Relaxed structures from a DFT study of these cases:
- an O vacancy with added NH near the interface of amorphous Al2O3 on amorphous SiO2
- an O vacancy near the interface of amorphous Al2O3 on amorphous SiO2

They can include metastable forms and reference structures, such as a clean host or a free molecule. Learned potentials proposed many of the starting structures, and made any amorphous part.

A periodic cell (Al52HNO147Si35), relaxed in r2SCAN:
236
Lattice="11 0 0 0 11 0 0 0 24.3453" pbc="T T T"
Al 2.388 8.41 0.035
Al 5.351 0.996 0.126
Al 2.498 2.908 0.134
O 2.875 6.337 0.189
Si 7.126 7.416 0.236
O 4.194 8.696 0.344
O 1.046 1.947 0.358
Si 8.898 5.151 0.401
O 4.075 2.161 0.501
Al 5.995 4.814 0.574
O 2.391 10.29 0.591
Al 0.886 0.208 0.749
Al 10.515 2.804 0.834
O 7.647 4.345 1.126
O 9.437 1.531 1.162
O 6.066 6.542 1.166
Al 9.849 7.76 1.222
O 8.089 8.309 1.237
O 9.542 6.037 1.637
Al 3.844 9.995 1.611
O 5.136 0.187 1.731
O 1.861 7.994 1.684
O 2.632 3.703 1.759
Al 2.38 6.311 1.923
O 5.432 4.11 2.068
Al 4.167 2.95 2.175
O 10.914 3.539 2.389
O 0.621 10.856 2.496
Al 8.504 1.265 2.554
O 10.511 8.529 2.595
Al 7.405 9.092 2.822
O 7.492 10.835 2.773
O 1.183 5.535 2.942
Al 5.429 6.776 2.905
O 5.789 8.468 2.931
Al 1.255 9.182 2.87
Al 7.128 4.109 2.989
Al 10.315 5.144 2.982
O 7.082 2.27 3.089
Al 1.51 3.681 3.19
O 3.683 6.433 3.171
O 3.066 9.86 3.178
Al 5.923 0.86 3.254
O 4.414 1.99 3.625
O 8.756 4.379 3.677
Al 0.319 0.867 3.911
O 1.653 1.991 3.886
O 6.365 5.615 3.916
O 9.601 1.357 3.951
O 8.373 8.381 4.081
O 10.158 6.266 4.315
Al 10.187 7.995 4.326
O 2.759 4.066 4.426
O 0.975 8.542 4.508
Al 3.86 10.273 4.686
O 5.543 10.827 4.672
Al 3.023 5.754 4.769
Al 3.154 2.333 4.983
Al 9.125 5.189 5.336
Al 9.406 2.378 5.389
O 10.87 3.328 5.391
O 0.243 10.892 5.445
O 2.99 0.526 5.595
O 3.551 8.792 5.619
O 4.402 5.705 5.808
Al 6.217 5.939 5.75
Al 7.881 8.217 5.799
O 8.366 3.647 6.045
O 7.999 6.388 6.004
Al 1.861 8.322 5.969
O 1.986 6.581 6.119
O 7.967 10.043 6.097
Al 6.495 0.03 6.22
O 6.096 7.727 6.155
O 9.836 8.349 6.172
Al 9.685 10.432 6.435
Al 1.588 0.147 6.581
O 6.545 1.67 6.602
O 9.492 1.242 6.719
O 3.527 2.956 6.676
O 10.295 5.48 6.715
Al 4.718 8.512 6.897
Al 10.982 3.93 7.01
O 6.098 4.598 7.017
Al 7.109 3.168 7.148
Al 4.335 4.547 7.255
O 1.674 9.51 7.347
O 5.59 9.989 7.252
Al 9.807 6.909 7.601
O 1.263 1.458 7.69
O 1.55 4.232 7.671
Al 1.838 5.945 7.842
Al 2.516 2.802 8.239
O 10.105 10.492 8.18
Al 10.498 1.321 8.319
O 3.547 5.88 8.323
O 10.124 3.117 8.358
O 0.454 6.971 8.448
O 8.728 8.108 8.481
O 3.983 8.751 8.529
O 8.717 5.685 8.752
O 7.354 3.292 8.952
O 4.245 3.615 8.964
Al 2.41 9.384 9.013
Al 5.704 9.613 8.994
Al 8.938 9.689 9.23
Al 8.98 4.036 9.346
O 7.321 10.39 9.308
Al 7.729 6.984 9.393
O 6.213 7.917 9.625
O 5.051 0.129 9.698
Al 5.822 3.641 9.825
O 1.932 2.73 9.932
O 2.418 10.864 9.959
Al 3.71 5.329 10.115
O 1.751 5.452 10.148
O 10.828 1.092 10.157
Al 0.67 6.876 10.226
O 1.882 8.207 10.307
O 5.607 5.283 10.385
Al 6.675 0.652 10.489
Al 1.575 1.244 10.806
O 8.293 1.276 10.881
O 9.783 4.135 10.899
N 9.628 9.843 10.873
O 5.889 2.4 11.1
O 7.763 6.702 11.128
O 3.993 6.86 11.116
Al 4.022 10.832 11.09
Si 9.661 0.479 11.198
Al 5.844 6.958 11.212
O 10.307 7.171 11.195
Al 1.51 3.96 11.262
Si 2.927 7.982 11.614
O 3.314 4.151 11.678
H 9.342 9.341 11.699
O 3.697 9.32 11.855
O 5.826 10.905 11.918
O 3.083 0.974 12.061
Si 9.034 6.991 12.142
O 0.949 2.377 12.198
O 7.589 3.95 12.214
Si 9.165 4.254 12.393
Si 6.419 2.951 12.59
O 0.897 4.967 12.586
O 10.154 0.682 12.731
O 2.003 7.385 12.778
O 6.018 7.749 12.782
O 9.22 5.708 13.081
O 8.59 8.218 13.109
Si 10.802 2.034 13.336
O 5.309 3.873 13.323
Si 3.701 4.022 13.273
O 9.74 3.212 13.447
Si 6.101 0.23 13.479
O 6.85 1.682 13.501
Si 1.638 5.986 13.558
Si 3.247 1.092 13.695
Si 7.09 8.397 13.785
O 3.128 2.677 14.002
O 3.063 5.302 14.041
O 6.921 10.005 14.094
O 4.659 0.469 14.167
O 2.138 0.2 14.447
O 0.671 6.41 14.76
O 0.194 1.769 14.871
O 7.067 7.716 15.249
Si 1.081 0.638 15.597
O 0.236 10.39 16.132
Si 10.982 6.527 16.197
O 9.801 5.44 16.439
O 10.343 8.002 16.421
O 1.865 1.295 16.823
Si 6.875 7.839 16.845
O 5.403 7.284 17.227
Si 10.688 9.35 17.242
O 1.142 6.288 17.286
O 7.09 9.418 17.29
O 8.159 1.188 17.596
O 7.805 6.732 17.57
O 1.72 3.742 17.658
Si 8.85 5.522 17.759
O 3.211 8.324 17.905
O 8.204 4.017 17.96
O 9.445 9.976 18.039
Si 1.885 2.218 18.127
Si 7.964 10.589 18.065
Si 1.867 5.236 18.25
O 3.425 5.687 18.267
Si 4.222 7.11 18.282
O 0.723 8.999 18.416
Si 8.018 2.519 18.588
O 3.312 2.01 18.868
O 9.764 6.065 18.991
Si 2.212 8.994 18.976
O 0.757 1.713 19.202
O 6.529 2.285 19.224
O 2.64 10.506 19.246
O 7.289 10.763 19.541
O 1.124 5.216 19.702
O 4.721 7.266 19.835
Si 3.339 0.778 19.925
O 9.061 2.417 19.851
Si 6.343 0.948 20.146
O 4.842 0.396 20.23
Si 10.684 5.723 20.281
O 2.333 8.105 20.327
Si 0.804 1.385 20.808
Si 3.663 7.518 21.048
O 9.731 4.689 21.071
O 2.387 1.204 21.192
Si 9.59 3.119 21.229
O 10.964 0.098 21.28
O 0.008 6.815 21.392
O 0.088 2.601 21.588
O 6.645 1.336 21.655
O 3.369 6.192 21.909
O 4.299 8.629 22.034
O 9.923 8.958 22.12
O 8.58 2.818 22.45
Si 10.108 10.497 22.537
Si 0.023 7.863 22.606
O 8.674 0.205 22.737
Si 7.723 1.5 22.829
O 1.532 8.361 22.906
O 2.487 4.064 23.237
Si 3.425 5.362 23.293
Si 5.052 9.148 23.333
O 5.123 10.72 23.358
O 6.468 8.364 23.493
O 4.957 4.907 23.59
O 8.007 6.233 23.867
O 10.845 10.502 23.958
O 10.508 7.357 24.054
O 6.88 1.725 24.186
O 10.011 4.175 24.211

A periodic cell (Al52HNO147Si35), relaxed in r2SCAN:
236
Lattice="11 0 0 0 11 0 0 0 24.3453" pbc="T T T"
Al 2.387 8.417 0.042
Al 5.35 1.003 0.134
Al 2.497 2.914 0.141
O 2.872 6.346 0.198
Si 7.122 7.422 0.242
O 1.045 1.954 0.363
Si 8.896 5.159 0.407
O 4.193 8.704 0.356
O 4.074 2.167 0.507
Al 5.993 4.821 0.579
O 2.389 10.297 0.596
Al 0.883 0.215 0.753
Al 10.515 2.811 0.84
O 7.645 4.352 1.131
O 9.438 1.538 1.169
O 6.064 6.548 1.172
Al 9.843 7.768 1.228
O 8.084 8.316 1.243
O 9.539 6.044 1.644
Al 3.84 10.005 1.618
O 5.134 0.195 1.739
O 1.86 8.002 1.691
O 2.633 3.708 1.767
Al 2.378 6.32 1.931
O 5.432 4.116 2.074
Al 4.167 2.955 2.181
O 10.915 3.543 2.396
O 0.619 10.864 2.5
Al 8.504 1.27 2.56
O 10.508 8.537 2.6
Al 7.402 9.098 2.83
O 7.492 10.84 2.779
O 1.183 5.54 2.948
Al 5.428 6.781 2.911
O 5.787 8.473 2.941
Al 1.253 9.191 2.875
Al 7.128 4.114 2.993
Al 10.315 5.149 2.987
O 7.082 2.276 3.094
Al 1.512 3.686 3.197
O 3.682 6.439 3.179
O 3.064 9.87 3.184
Al 5.923 0.867 3.261
O 4.416 1.999 3.633
O 8.756 4.384 3.682
Al 0.32 0.876 3.914
O 1.658 1.996 3.889
O 6.366 5.62 3.923
O 9.599 1.359 3.958
O 8.371 8.384 4.088
O 10.16 6.269 4.322
Al 10.187 7.998 4.329
O 2.757 4.072 4.437
O 0.975 8.545 4.51
Al 3.861 10.277 4.692
O 5.544 10.832 4.676
Al 3.023 5.76 4.776
Al 3.155 2.338 4.99
Al 9.127 5.191 5.34
Al 9.407 2.378 5.398
O 10.873 3.323 5.398
O 0.247 10.898 5.446
O 2.992 0.531 5.603
O 3.551 8.791 5.62
O 4.403 5.714 5.814
Al 6.22 5.944 5.755
Al 7.884 8.22 5.808
O 8.003 6.391 6.011
Al 1.86 8.325 5.97
O 8.37 3.65 6.052
O 1.982 6.585 6.124
O 7.968 10.046 6.106
Al 6.495 0.034 6.225
O 6.1 7.73 6.163
O 9.841 8.352 6.169
Al 9.691 10.435 6.428
Al 1.589 0.15 6.586
O 6.545 1.675 6.602
O 9.492 1.242 6.729
O 3.531 2.96 6.685
O 10.295 5.476 6.723
Al 4.716 8.51 6.899
Al 10.985 3.925 7.016
O 6.099 4.601 7.019
Al 7.11 3.171 7.151
O 5.574 9.996 7.246
Al 4.336 4.555 7.261
O 1.677 9.511 7.35
Al 9.801 6.909 7.601
O 1.264 1.457 7.7
O 1.552 4.234 7.677
Al 1.836 5.948 7.844
Al 2.518 2.805 8.245
O 10.118 10.483 8.17
Al 10.501 1.313 8.335
O 3.546 5.891 8.325
O 10.13 3.113 8.366
O 0.447 6.966 8.461
O 8.715 8.123 8.458
O 3.982 8.75 8.533
O 8.721 5.706 8.764
O 7.363 3.305 8.953
O 4.252 3.634 8.973
Al 2.412 9.384 9.016
Al 5.695 9.629 8.989
Al 8.902 9.713 9.192
Al 8.987 4.05 9.341
O 7.305 10.441 9.266
Al 7.735 7.012 9.407
O 6.219 7.946 9.634
O 5.032 0.133 9.705
Al 5.835 3.663 9.828
O 1.934 2.728 9.936
O 2.404 10.856 9.973
Al 3.722 5.339 10.117
O 10.821 1.058 10.183
O 1.76 5.448 10.151
Al 0.675 6.857 10.236
O 1.873 8.21 10.316
O 5.623 5.307 10.384
Al 6.657 0.663 10.491
Al 1.568 1.246 10.814
O 8.282 1.255 10.893
O 9.801 4.158 10.886
N 9.44 9.814 10.897
O 5.896 2.415 11.096
O 7.781 6.745 11.14
O 3.997 6.871 11.119
Al 4.016 10.834 11.105
Si 9.628 0.442 11.221
Al 5.854 6.985 11.223
O 10.337 7.242 11.223
H 10.193 9.239 11.244
Al 1.522 3.96 11.268
Si 2.926 7.984 11.622
O 3.326 4.159 11.678
O 3.685 9.326 11.871
O 5.812 10.92 11.923
O 3.078 0.983 12.067
O 0.951 2.385 12.198
O 7.597 3.97 12.195
Si 9.041 7.053 12.165
Si 9.176 4.278 12.377
Si 6.432 2.967 12.585
O 0.908 4.972 12.588
O 10.188 0.656 12.729
O 2 7.391 12.786
O 6.02 7.774 12.789
O 9.25 5.73 13.056
O 8.597 8.211 13.192
Si 10.8 2.033 13.326
O 5.321 3.887 13.322
Si 3.713 4.035 13.274
O 9.729 3.205 13.416
Si 6.102 0.245 13.483
O 6.858 1.696 13.495
Si 1.643 5.99 13.567
Si 3.247 1.109 13.7
Si 7.089 8.415 13.805
O 3.131 2.695 14.002
O 3.074 5.315 14.041
O 6.914 10.024 14.108
O 4.661 0.494 14.173
O 2.137 0.218 14.451
O 0.679 6.407 14.773
O 0.185 1.782 14.866
O 7.02 7.736 15.27
Si 1.073 0.653 15.597
O 0.23 10.404 16.131
Si 10.98 6.536 16.205
O 9.795 5.454 16.448
O 10.347 8.013 16.422
O 1.855 1.31 16.824
Si 6.856 7.853 16.865
Si 10.681 9.364 17.242
O 1.133 6.299 17.302
O 5.394 7.283 17.257
O 7.069 9.432 17.315
O 8.148 1.203 17.605
O 7.802 6.751 17.579
O 1.707 3.751 17.667
Si 8.842 5.538 17.766
O 3.196 8.324 17.916
O 8.195 4.032 17.967
O 9.433 9.988 18.032
Si 1.876 2.227 18.131
Si 7.953 10.603 18.075
Si 1.855 5.242 18.265
O 3.413 5.689 18.289
Si 4.208 7.114 18.303
O 0.713 9.021 18.421
Si 8.009 2.534 18.596
O 3.303 2.019 18.872
O 9.755 6.075 19.001
Si 2.2 9.005 18.983
O 0.749 1.717 19.205
O 6.522 2.302 19.236
O 2.642 10.514 19.248
O 7.289 10.782 19.557
O 1.111 5.218 19.715
Si 3.334 0.788 19.928
O 9.054 2.431 19.857
O 4.705 7.278 19.855
O 4.837 0.412 20.24
Si 6.338 0.965 20.158
Si 10.673 5.731 20.292
O 2.316 8.12 20.339
Si 0.797 1.395 20.812
O 9.717 4.702 21.085
Si 3.644 7.531 21.063
O 2.38 1.21 21.196
Si 9.585 3.13 21.236
O 10.953 0.112 21.287
O 0.003 6.823 21.401
O 0.086 2.616 21.588
O 6.637 1.354 21.667
O 3.354 6.202 21.92
O 4.282 8.641 22.05
O 9.919 8.966 22.126
O 8.584 2.821 22.462
Si 10.101 10.506 22.543
Si 0.018 7.872 22.614
O 8.663 0.207 22.746
Si 7.719 1.507 22.839
O 1.526 8.368 22.916
O 2.483 4.071 23.247
Si 3.42 5.37 23.301
Si 5.048 9.155 23.343
O 5.126 10.727 23.366
O 6.461 8.367 23.496
O 4.953 4.917 23.595
O 8.004 6.239 23.873
O 10.839 10.511 23.963
O 10.501 7.365 24.061
O 6.88 1.733 24.198
O 10.012 4.184 24.22

A periodic cell (Al52HNO147Si35, charge +1, net moment 1 μB), relaxed in r2SCAN:
236
Lattice="11 0 0 0 11 0 0 0 24.3453" pbc="T T T"
Al 2.409 8.379 0.022
Al 5.375 0.982 0.119
Al 2.527 2.896 0.122
O 2.897 6.325 0.174
Si 7.148 7.397 0.229
O 4.214 8.68 0.341
O 1.076 1.937 0.363
Si 8.928 5.136 0.398
O 4.099 2.146 0.502
Al 6.029 4.795 0.568
O 2.4 10.269 0.586
Al 0.901 0.196 0.738
Al 10.546 2.792 0.831
O 7.681 4.329 1.133
O 9.473 1.519 1.17
O 6.093 6.524 1.166
Al 9.874 7.745 1.202
O 8.113 8.29 1.233
O 9.569 6.022 1.639
Al 3.855 9.988 1.59
O 5.155 0.172 1.73
O 1.881 7.969 1.677
O 2.665 3.703 1.753
Al 2.408 6.288 1.909
O 5.465 4.096 2.07
Al 4.197 2.937 2.166
O 10.944 3.53 2.392
Al 8.525 1.245 2.546
O 0.639 10.843 2.491
O 10.53 8.513 2.58
Al 7.431 9.074 2.807
Al 1.276 9.169 2.847
O 7.511 10.817 2.772
Al 5.459 6.754 2.897
Al 7.156 4.087 2.982
Al 10.345 5.134 2.981
O 1.22 5.526 2.963
O 5.824 8.442 2.955
O 7.108 2.251 3.098
Al 5.946 0.841 3.246
Al 1.545 3.667 3.178
O 3.713 6.414 3.16
O 3.088 9.845 3.166
O 4.439 1.977 3.624
O 8.784 4.352 3.69
Al 0.339 0.86 3.896
O 1.679 1.977 3.881
O 6.396 5.597 3.928
O 9.613 1.327 3.956
O 8.402 8.388 4.087
O 10.17 6.256 4.318
Al 10.21 7.984 4.305
O 2.784 4.049 4.43
O 0.987 8.543 4.495
Al 3.036 5.743 4.742
Al 3.88 10.265 4.666
O 5.567 10.816 4.68
Al 3.177 2.322 4.974
Al 9.132 5.174 5.327
Al 9.413 2.358 5.38
O 10.893 3.273 5.412
O 0.268 10.884 5.442
O 3.02 0.518 5.595
O 3.566 8.794 5.62
Al 6.226 5.927 5.748
O 4.407 5.701 5.807
Al 7.89 8.206 5.787
Al 1.875 8.318 5.949
O 8.024 6.382 6.027
O 8.382 3.628 6.062
O 1.99 6.576 6.098
O 7.983 10.023 6.141
Al 6.503 0.015 6.224
O 6.112 7.715 6.157
O 9.859 8.343 6.176
Al 9.72 10.404 6.399
Al 1.617 0.14 6.567
O 6.556 1.644 6.648
O 9.505 1.212 6.719
O 3.532 2.946 6.687
O 10.308 5.45 6.71
Al 4.734 8.505 6.889
Al 10.986 3.9 7.013
O 6.101 4.591 7.032
Al 7.111 3.158 7.151
Al 4.331 4.545 7.247
O 1.678 9.501 7.343
O 5.618 9.972 7.278
Al 9.795 6.885 7.568
O 1.274 1.427 7.707
O 1.546 4.216 7.686
Al 1.826 5.936 7.797
Al 2.521 2.794 8.245
O 10.108 10.471 8.184
Al 10.51 1.305 8.287
O 3.526 5.87 8.321
O 10.134 3.086 8.379
O 0.439 6.944 8.446
O 8.707 8.085 8.474
O 3.982 8.742 8.527
O 8.715 5.67 8.739
O 7.36 3.274 8.965
O 4.234 3.615 8.983
Al 2.41 9.371 9.003
Al 5.663 9.588 9.014
Al 8.855 9.693 9.104
Al 8.98 4.029 9.335
Al 7.693 6.948 9.366
O 7.291 10.367 9.398
O 6.196 7.901 9.622
O 5.013 0.107 9.722
Al 5.822 3.641 9.823
O 1.912 2.707 9.941
O 2.391 10.831 9.991
Al 3.7 5.311 10.107
O 10.817 1.019 10.191
O 1.741 5.428 10.171
Al 0.67 6.838 10.215
O 1.861 8.196 10.298
O 5.613 5.282 10.381
Al 6.596 0.659 10.53
Al 1.606 1.233 10.841
N 9.607 9.869 10.819
O 8.248 1.212 10.934
O 9.768 4.13 10.897
O 5.893 2.403 11.108
O 7.773 6.702 11.104
O 3.981 6.843 11.112
Al 3.998 10.8 11.129
Al 5.835 6.949 11.216
O 10.317 7.282 11.188
Si 9.645 0.557 11.261
Al 1.508 3.947 11.275
H 10.16 9.162 11.306
Si 2.907 7.953 11.611
O 3.307 4.134 11.683
O 3.673 9.288 11.878
O 5.773 10.912 11.954
O 3.071 0.963 12.084
Si 9.023 7.027 12.123
O 0.929 2.354 12.208
O 7.585 3.959 12.234
Si 9.162 4.271 12.397
Si 6.409 2.965 12.609
O 0.871 4.939 12.595
O 1.955 7.359 12.749
O 10.155 0.664 12.773
O 6.028 7.749 12.774
O 9.237 5.742 13.05
O 8.583 8.286 13.042
O 5.295 3.884 13.331
Si 3.686 4.027 13.283
Si 10.806 2.044 13.38
O 9.727 3.209 13.439
Si 6.071 0.24 13.516
O 6.833 1.687 13.509
Si 1.606 5.973 13.564
Si 3.225 1.097 13.725
Si 7.093 8.412 13.779
O 3.107 2.685 14.008
O 3.042 5.309 14.035
O 6.905 10.014 14.1
O 4.635 0.482 14.208
O 2.1 0.208 14.449
O 0.638 6.415 14.749
O 0.179 1.779 14.909
O 7.113 7.717 15.231
Si 1.068 0.635 15.634
Si 10.974 6.522 16.205
O 0.219 10.389 16.15
O 9.798 5.429 16.432
O 10.338 7.998 16.43
O 1.876 1.289 16.838
Si 6.895 7.835 16.835
O 5.412 7.295 17.189
O 1.155 6.278 17.263
Si 10.689 9.336 17.267
O 7.114 9.412 17.277
O 8.172 1.174 17.604
O 1.75 3.738 17.649
O 7.806 6.715 17.561
Si 8.85 5.505 17.759
O 3.233 8.339 17.899
O 8.207 4 17.958
Si 1.904 2.221 18.143
O 9.454 9.961 18.074
Si 7.974 10.577 18.079
Si 1.888 5.236 18.237
O 3.442 5.697 18.242
Si 4.243 7.119 18.263
O 0.741 8.977 18.418
Si 8.023 2.505 18.596
O 3.329 2.002 18.879
O 9.774 6.051 18.979
Si 2.23 8.99 18.981
O 0.769 1.728 19.214
O 6.535 2.268 19.229
O 2.633 10.507 19.26
O 7.287 10.746 19.548
O 1.143 5.216 19.685
O 4.752 7.262 19.813
Si 3.347 0.772 19.939
O 9.067 2.41 19.858
O 4.847 0.379 20.243
Si 6.346 0.934 20.155
Si 10.701 5.717 20.267
O 2.362 8.088 20.322
Si 0.813 1.379 20.818
Si 3.697 7.502 21.032
O 9.759 4.683 21.067
O 2.398 1.207 21.204
Si 9.597 3.116 21.234
O 10.989 0.076 21.273
O 0.023 6.821 21.367
O 0.083 2.577 21.611
O 6.649 1.327 21.663
O 3.408 6.175 21.894
O 4.324 8.612 22.028
O 9.926 8.948 22.127
O 8.573 2.837 22.451
Si 10.124 10.49 22.53
Si 0.035 7.853 22.593
O 8.7 0.219 22.726
Si 7.737 1.503 22.826
O 1.542 8.35 22.9
O 2.513 4.051 23.227
Si 3.454 5.347 23.278
Si 5.074 9.131 23.327
O 5.14 10.703 23.36
O 6.489 8.348 23.491
O 4.982 4.889 23.592
O 8.025 6.209 23.867
O 10.523 7.325 24.037
O 10.853 10.491 23.957
O 6.905 1.713 24.195
O 10.044 4.162 24.212

A periodic cell (Al52HNO147Si35, charge +2), relaxed in r2SCAN:
236
Lattice="11 0 0 0 11 0 0 0 24.3453" pbc="T T T"
Al 2.413 8.379 0.036
Al 5.357 0.992 0.129
Al 2.503 2.901 0.129
O 2.879 6.34 0.182
Si 7.122 7.407 0.238
O 1.052 1.937 0.367
Si 8.891 5.14 0.4
O 4.212 8.691 0.357
O 4.077 2.154 0.503
Al 5.994 4.808 0.571
O 2.397 10.273 0.592
Al 0.903 0.195 0.75
Al 10.524 2.793 0.827
O 7.647 4.336 1.137
O 9.446 1.526 1.188
O 6.063 6.534 1.173
Al 9.844 7.76 1.218
O 8.086 8.297 1.247
O 9.549 6.03 1.629
Al 3.849 9.993 1.609
O 5.141 0.188 1.74
O 1.866 7.976 1.685
O 2.63 3.693 1.768
Al 2.387 6.295 1.918
O 5.432 4.102 2.071
Al 4.169 2.938 2.171
O 10.905 3.527 2.396
O 0.628 10.841 2.498
Al 8.504 1.248 2.574
O 10.518 8.513 2.595
Al 7.407 9.079 2.828
O 7.493 10.823 2.79
O 1.168 5.52 2.927
Al 5.427 6.764 2.907
Al 1.269 9.166 2.867
Al 7.114 4.097 2.982
Al 10.323 5.146 2.967
O 5.797 8.451 2.965
O 7.093 2.265 3.111
Al 1.513 3.665 3.196
O 3.68 6.414 3.18
O 3.074 9.848 3.179
Al 5.925 0.854 3.262
O 4.417 1.99 3.633
O 8.753 4.403 3.676
Al 0.325 0.842 3.913
O 1.645 1.983 3.906
O 6.37 5.6 3.927
O 9.604 1.334 3.971
O 8.388 8.377 4.094
O 10.161 6.254 4.324
Al 10.197 7.996 4.324
O 2.741 4.063 4.446
O 0.98 8.529 4.51
Al 3.869 10.262 4.683
O 5.552 10.822 4.688
Al 3.031 5.747 4.783
Al 3.162 2.329 4.99
Al 9.127 5.166 5.346
Al 9.411 2.333 5.419
O 10.86 3.309 5.407
O 0.255 10.873 5.456
O 3.005 0.521 5.597
O 3.559 8.79 5.633
O 4.411 5.696 5.818
Al 6.222 5.929 5.757
Al 7.882 8.204 5.804
O 8.374 3.618 6.048
O 8.012 6.375 6.013
Al 1.868 8.315 5.973
O 1.989 6.574 6.132
O 7.984 10.023 6.134
Al 6.505 0.012 6.226
O 6.107 7.714 6.173
O 9.852 8.338 6.186
Al 9.716 10.387 6.442
Al 1.609 0.141 6.579
O 6.576 1.646 6.633
O 9.517 1.2 6.75
O 3.538 2.949 6.689
O 10.297 5.457 6.719
Al 4.729 8.506 6.905
Al 10.995 3.909 7.027
O 6.106 4.59 7.032
Al 7.111 3.159 7.16
Al 4.339 4.544 7.263
O 5.614 9.977 7.279
O 1.676 9.507 7.356
Al 9.805 6.898 7.597
O 1.272 1.441 7.703
O 1.558 4.223 7.682
Al 1.839 5.94 7.856
O 10.11 10.46 8.22
Al 10.521 1.303 8.323
Al 2.529 2.796 8.251
O 3.553 5.881 8.33
O 10.133 3.093 8.378
O 0.44 6.962 8.456
O 8.703 8.093 8.481
O 3.985 8.758 8.54
O 8.719 5.676 8.749
O 7.36 3.284 8.966
O 4.244 3.617 8.98
Al 2.412 9.391 9.018
Al 5.664 9.607 9.019
Al 8.877 9.681 9.17
Al 8.983 4.032 9.348
Al 7.695 6.956 9.38
O 7.295 10.397 9.367
O 6.204 7.925 9.637
O 5.029 0.143 9.71
Al 5.826 3.657 9.829
O 1.916 2.726 9.94
O 2.411 10.862 9.982
Al 3.712 5.333 10.12
O 1.746 5.457 10.139
O 10.839 1.029 10.189
Al 0.67 6.88 10.232
O 1.877 8.216 10.307
O 5.62 5.301 10.379
Al 6.615 0.696 10.515
Al 1.608 1.251 10.845
O 8.275 1.289 10.878
O 9.782 4.137 10.903
N 9.378 9.9 10.926
O 5.9 2.423 11.113
O 7.77 6.716 11.12
O 3.986 6.858 11.126
Al 4.013 10.832 11.117
Si 9.653 0.565 11.238
Al 5.836 6.968 11.226
O 10.299 7.308 11.178
Al 1.507 3.97 11.26
Si 2.922 7.984 11.619
O 3.307 4.159 11.678
H 9.098 9.386 11.766
O 3.705 9.314 11.861
O 5.808 10.931 11.938
O 3.079 0.982 12.081
Si 9.03 7.03 12.131
O 0.94 2.386 12.211
O 7.597 3.973 12.237
Si 9.175 4.28 12.402
Si 6.418 2.983 12.615
O 0.875 5.002 12.555
O 10.146 0.701 12.758
O 1.976 7.401 12.769
O 6.022 7.761 12.787
O 9.254 5.749 13.056
O 8.578 8.27 13.078
O 5.3 3.906 13.326
Si 3.69 4.042 13.279
Si 10.813 2.061 13.376
Si 6.09 0.255 13.505
O 6.85 1.703 13.507
O 9.748 3.238 13.458
Si 1.615 6.006 13.559
Si 3.238 1.111 13.722
Si 7.08 8.418 13.798
O 3.118 2.699 14.006
O 3.036 5.319 14.032
O 6.916 10.025 14.097
O 4.652 0.494 14.192
O 2.122 0.219 14.453
O 0.637 6.421 14.748
O 0.189 1.781 14.903
O 7.091 7.727 15.249
Si 1.078 0.64 15.627
O 0.232 10.389 16.141
Si 10.969 6.532 16.2
O 9.791 5.44 16.436
O 10.33 8.005 16.431
O 1.87 1.292 16.846
Si 6.883 7.849 16.849
O 5.405 7.308 17.215
O 1.144 6.289 17.268
Si 10.687 9.348 17.256
O 7.104 9.425 17.29
O 8.155 1.189 17.603
O 7.8 6.732 17.573
O 1.743 3.748 17.653
Si 8.84 5.517 17.755
O 3.221 8.346 17.915
O 8.191 4.015 17.957
Si 1.901 2.232 18.14
O 9.453 9.984 18.059
Si 7.97 10.591 18.077
Si 1.882 5.246 18.235
O 3.434 5.706 18.253
Si 4.231 7.127 18.28
O 0.726 8.988 18.423
Si 8.011 2.521 18.588
O 3.324 2.012 18.884
O 9.757 6.051 18.99
Si 2.212 9.001 18.988
O 0.764 1.751 19.222
O 6.528 2.28 19.237
O 2.616 10.518 19.273
O 7.295 10.761 19.555
O 1.139 5.232 19.689
O 4.733 7.274 19.834
Si 3.341 0.782 19.941
O 9.059 2.431 19.852
O 4.841 0.379 20.242
Si 6.338 0.938 20.15
Si 10.7 5.73 20.265
O 2.339 8.106 20.336
Si 0.816 1.397 20.817
Si 3.674 7.514 21.045
O 9.767 4.694 21.078
O 2.394 1.219 21.212
Si 9.586 3.127 21.229
O 10.976 0.099 21.283
O 0.007 6.834 21.374
O 0.065 2.579 21.623
O 6.633 1.343 21.662
O 3.369 6.186 21.903
O 4.292 8.619 22.052
O 9.923 8.973 22.119
O 8.551 2.851 22.439
Si 10.112 10.516 22.536
Si 0.021 7.866 22.596
O 8.687 0.238 22.732
Si 7.715 1.518 22.829
O 1.52 8.367 22.923
O 2.475 4.066 23.243
Si 3.425 5.355 23.282
Si 5.062 9.142 23.337
O 5.138 10.714 23.364
O 6.478 8.359 23.493
O 4.952 4.894 23.592
O 7.997 6.217 23.871
O 10.478 7.362 24.035
O 10.832 10.507 23.968
O 6.889 1.728 24.197
O 10.005 4.159 24.212
